TASK predicts that Mo3Ni2W3 (P4mm) has a density of states within about 0.4 eV of the Fermi level of 0.781 states/eV per atom.
mBEEF gives ScZn3Zr2 (P4/mmm) a density of states within about 0.4 eV of the Fermi level of 0.720 states/eV per atom.
r2SCAN predicts that a neutral Sn vacancy in Pd5CuSn2 (Pbam) (32-atom cell) has a density of states within about 0.4 eV of the Fermi level of 0.265 states/eV per atom.
r2SCAN predicts that C-site B (site 4 of 7) in C7Hf3NbTa3 (P1) (1 in 14) has a density of states within about 0.4 eV of the Fermi level of 0.249 states/eV per atom.
r2SCAN predicts that neutral N at an interstitial site in Au4In (C2/m) (30-atom cell) has a density of states within about 0.4 eV of the Fermi level of 0.284 states/eV per atom.
HSE06 predicts that In-site Ca (site 2 of 2) in InSb-IV (Cmcm) (16.7% Ca) has a density of states within about 0.4 eV of the Fermi level of 0.285 states/eV per atom.
r2SCAN predicts that a neutral Pd vacancy defect (site 5 of 5) in CuPd12Sb3 (P4/mmm) (32-atom cell) has a density of states within about 0.4 eV of the Fermi level of 0.505 states/eV per atom.
vdW-DF3-opt2 predicts that B20 NiSi (P2_13) has a density of states within about 0.4 eV of the Fermi level of 0.347 states/eV per atom.
r²SCAN+SOC predicts that Nb5W3 (P4/mmm) has a density of states within about 0.4 eV of the Fermi level of 0.888 states/eV per atom.
r²SCAN+rVV10 predicts that NiPdZn10 (Imm2) has a density of states within about 0.4 eV of the Fermi level of 0.272 states/eV per atom and an energy of mixing from PdZn5 and NiZn5 in the P-62m structure of 1.488 meV/atom.
TM gives AuCa4Zn (P4/mmm) a density of states within about 0.4 eV of the Fermi level of 0.803 states/eV per atom.
r2SCAN predicts that a neutral Mo vacancy (next to 5 Se and 1 Te) in a sheet of ZrMo2Se4Te2 (27-atom cell) has a density of states within about 0.4 eV of the Fermi level of 0.507 states/eV per atom.
optB86b-vdW predicts that neutral antisite Mo on the Cu sublattice (next to 4 Cu, 4 Mo and 4 Pt) in Cu3Mo3Pt2 (P-4m2) (32-atom cell) has a density of states within about 0.4 eV of the Fermi level of 0.658 states/eV per atom.
r²SCAN+D3(BJ) gives a neutral S vacancy in HfSnS2Te2 (P-3m1) (24-atom cell) a density of states within about 0.4 eV of the Fermi level of 0.206 states/eV per atom.
BEEF-vdW gives Ru-site As in B2 AlRu (12.5% As) (remark: doubtful) a density of states within about 0.4 eV of the Fermi level of 0.575 states/eV per atom.
r2SCAN gives Fe-site Cr in Fe4PdPt (F-43m) (1 in 16) (remark: doubtful) a density of states within about 0.4 eV of the Fermi level of 0.551 states/eV per atom, a spin polarisation near the Fermi level of -48.02 %, a net spin moment of the cell of 40.45 μB and a largest spin moment on one atom of 2.971 μB.
PBEsol predicts that W3MoGe2Si6 (C2/m) has a density of states within about 0.4 eV of the Fermi level of 0.157 states/eV per atom, a shear modulus (Hill average) of 185.6 GPa, a Young's modulus (Hill average) of 433.9 GPa and a Poisson's ratio (Hill average) of 0.169.
LDA predicts that Co8Ge5Si3 (R3) has a density of states within about 0.4 eV of the Fermi level of 0.551 states/eV per atom.
PBEsol gives AlNb2Ru6Ti3 (Pmm2) (remark: doubtful: the average over energy may be far from the value at the Fermi level itself, and can even change the other way) a density of states within about 0.4 eV of the Fermi level of 0.506 states/eV per atom.
r²SCAN+SOC gives Zr4NbN5 (R-3m) a density of states within about 0.4 eV of the Fermi level of 0.333 states/eV per atom.
WC gives a neutral Al vacancy defect in Al3AuRh2Zr3 (P-62m) (27-atom cell) a density of states within about 0.4 eV of the Fermi level of 0.490 states/eV per atom.
WC predicts that Ca substituting for Sr in Sr2Au4Ge3Sb (C222) (1 in 6) has a density of states within about 0.4 eV of the Fermi level of 0.371 states/eV per atom.
HSE06 gives vanadium-site Cr in N2VZr (I4_1/amd) (1 in 8) (remark: not the ground state) a density of states within about 0.4 eV of the Fermi level of 0.216 states/eV per atom, a spin polarisation near the Fermi level of 7.44 %, a net spin moment of the cell of 17.45 μB and a largest spin moment on one atom of 2.577 μB.
MS-B86bl predicts that a neutral Al vacancy (12-fold site) in PtAl3 (Cmcm) (32-atom cell) has a density of states within about 0.4 eV of the Fermi level of 0.305 states/eV per atom.
mBEEF gives AsRh2Sb (P2_1/c) a density of states within about 0.4 eV of the Fermi level of 0.450 states/eV per atom.
PBEsol predicts that C substituting for N in Mn3N2 (P4/mmm) (1 in 16) has a density of states within about 0.4 eV of the Fermi level of 0.629 states/eV per atom, a spin polarisation near the Fermi level of 0.83 %, a net spin moment of the cell of 0.143 μB and a largest spin moment on one atom of 2.482 μB.
PBEsol predicts that BiCu4Sn3 (Pmm2) has a density of states within about 0.4 eV of the Fermi level of 0.366 states/eV per atom, a shear modulus (Hill average) of 32.20 GPa, a Young's modulus (Hill average) of 86.17 GPa and a Poisson's ratio (Hill average) of 0.338.
LDA gives a neutral Sb vacancy (8-fold site) in La3ZrSb5 (P63/mcm) (36-atom cell) a density of states within about 0.4 eV of the Fermi level of 0.403 states/eV per atom.
r²SCAN+SOC predicts that Zr-site Hf (14-fold site) in In2NZr4 (I4_1/amd) (1 in 16) has a density of states within about 0.4 eV of the Fermi level of 0.571 states/eV per atom.
vdW-DF-cx gives C2Hf7N2Zr (C2) a density of states within about 0.4 eV of the Fermi level of 0.477 states/eV per atom.
mBEEF predicts that Au-site Pt (site 1 of 3) in Au4In3MgSr2 (C222) (1 in 12) has a density of states within about 0.4 eV of the Fermi level of 0.462 states/eV per atom.
PBEsol predicts that In6S2Se3 (C2/m) has a density of states within about 0.4 eV of the Fermi level of 0.253 states/eV per atom.